Q: What does rev-vdW-DF2 give for SiHCl3 adsorbed on Ru/Si-terminated CsCl-type RuSi(110) precovered with 12.3 F per nm² (0.97 nm² cell) (remark: the surface itself rearranges; the layer rearranges into a lower form than its reference; may include a further rebuilding of the surface)?
A: The longest chlorine-silicon bond length in the adsorbate is 2.08 Å and the intramolecular Si–H bond length of the adsorbed species is 1.47 Å.

Task: estimate the rev-vdW-DF2 result for SiHCl$_{3}$ adsorbed on the Si-terminated (10$\bar{1}$2) face of TaSi$_{2}$ after preadsorption of 7.9 CH$_{3}$ species per nm² (A = 1.53 nm²) (remark: the surface itself rearranges; the layer has a lower arrangement that the search missed).
Answer: longest chlorine-silicon bond length in the adsorbate 2.05 Å and intramolecular Si–H bond length of the adsorbed species 1.48 Å

Task: estimate the rev-vdW-DF2 result for SiHCl$_{3}$ adsorbed on the silicon-terminated (112) face of tetragonal WSi$_{2}$ already carrying 14.5 silicon adatoms per square nanometer (A = 1.24 nm²) (remark: an adsorbed state may be short-lived; the search may have missed a lower arrangement of the layer).
Answer: longest chlorine-silicon bond length in the adsorbate 2.06 Å and intramolecular Si–H bond length of the adsorbed species 1.47 Å